With PBEsol, we obtain for diffusion of the pair of substitutional C and a vacancy on Si sites along the (011) twin boundary in C54 TiSi2 (with a the shortest axis and c the longest) (remark: not checked against measurements) an energy change on moving the defect from bulk TiSi₂ to the boundary (negative if energetically favourable) of -0.17 eV.